Formula, Symmetry, Theory, Total magnetic moment per atom [μB/atom]
Co3Pd5, P4/mmm, PBEsol, 0.94